Calculated properties

| formula | symmetry | method | formation energy [eV/atom] |
|---|---|---|---|
| NbMoB | Cmcm, no. 63 | r2SCAN meta-GGA | -0.6 |